Simulation summary

The point defect $\mathrm{La_{Hf}}$ in monoclinic HfO$_2$ (P2$_1$/c, No. 14) (spin-polarized, total moment 1 μB at charge state 0 and 0 μB at charge state -1) was studied in HSE06 + one-dimensional multiphonon theory (remark: the host also self-traps holes; from an extrapolated curve; near or past the s-wave limit, so it only shows fast capture; such values missed their lab check badly, and real capture can be far faster), where its hole trapping cross-section at 300 K, direct multiphonon mechanism, trap charge -1 before capture equals 5.4e-14 cm², its hole trapping cross-section at 150 K, direct multiphonon mechanism, trap charge -1 before capture equals 9.6e-14 cm², its hole trapping cross-section at 450 K, direct multiphonon mechanism, trap charge -1 before capture equals 3.8e-14 cm², its hole capture coefficient C$_p$ at 300 K by direct multiphonon capture, initial charge state -1 equals 3.6e-07 cm³/s and its thermal activation energy of σ$_p$ near 300 K, hole capture by the defect in charge state -1 equals -0.02 eV.

Interstitial Ta in diamond cubic Si (Fd-3m) (net spin 2 μB at charge +1 and 1 μB at charge 0) was studied in DD-r2SCAN + one-dimensional multiphonon theory with HSE06 coupling (remark: the spin is unsure; from an extrapolated curve; other routes probably dominate; such values missed their lab check badly, and real capture can be far faster), where its electron capture cross section by direct multiphonon emission at 300 K for the defect in charge state +1 equals 1.3e-20 cm² and its hole trapping cross-section at 300 K, direct multiphonon mechanism, trap charge 0 before capture equals 2.3e-23 cm².

Within r2SCAN + one-dimensional multiphonon theory with HSE06 coupling, the $\mathrm{Mg_{Si}}$-$\mathrm{V_{N}}$ complex in β-Si$_3$N$_4$ (N site, CN = 3 (Si), d$_{avg}$ = 1.73 Å, M = 0 μB (q = -1), 1 μB (q = -2)) (remark: such values missed their lab check badly, and real capture can be far faster) is found to have an electron capture cross section by direct multiphonon emission at 300 K for the defect in charge state -1 of 1e-18 cm².

Within HSE06 + one-dimensional multiphonon theory, the point defect $\mathrm{Au_{Si}}$ in 4H-SiC (at the h site of Si, total magnetic moment 3 μ_B for q = 0 and 2 μ_B for q = -1) (remark: other routes probably dominate; such values missed their lab check badly, and real capture can be far faster) is found to have a hole trapping cross-section at 300 K, direct multiphonon mechanism, trap charge -1 before capture of 1.4e-24 cm², a hole trapping cross-section at 150 K, direct multiphonon mechanism, trap charge -1 before capture of 1e-24 cm², a hole trapping cross-section at 450 K, direct multiphonon mechanism, trap charge -1 before capture of 3.3e-24 cm², a hole capture coefficient C$_p$ at 300 K by direct multiphonon capture, initial charge state -1 of 1.3e-17 cm³/s and a thermal activation energy of σ$_p$ near 300 K, hole capture by the defect in charge state -1 of 0.04 eV.

The $\mathrm{Ge_{Ga}}$-$\mathrm{H_{i}}$ complex in wurtzite GaN (P6$_3$mc, No. 186) (overall spin moment 1 μB when the defect charge is +1, 0 μB when it is 0, metastable arrangement when it is 0) was studied in DD-r2SCAN + one-dimensional multiphonon theory with HSE06 coupling (remark: one charge is never the lowest (negative U); the pair isn't bound at some charges; from an extrapolated curve; near or past the s-wave limit, so it only shows fast capture; such values missed their lab check badly, and real capture can be far faster), where its electron capture cross section by direct multiphonon emission at 300 K for the defect in charge state +1 equals 9.7e-13 cm².

Within r2SCAN + one-dimensional multiphonon theory with HSE06 coupling, interstitial F in InGaZnO4 (P2/m) (with its cations ordered, net spin 1 μB at charge 0 and 0 μB at charge -1) (remark: from an extrapolated curve; other routes probably dominate; such values missed their lab check badly, and real capture can be far faster) is found to have a hole trapping cross-section at 300 K, direct multiphonon mechanism, trap charge -1 before capture of 5.8e-18 cm².